Calculated properties

| Compound | Space group | System | Method | Result |
|---|---|---|---|---|
| ZrSnSe2S2 | P-4 | +2.4% biaxial strain in the (110) plane | vdW-DF-C09 | strain energy 4.359 meV/atom; mean in-plane stress σ∥ (positive = tensile) 1.060 GPa |
| orthorhombic ordered In0.8Al0.2P0.6Sb0.4 | Imm2, No. 44 | 8 GPa | DFT-PBEsol | harmonic mean of the directional hole effective masses 0.140 m0 |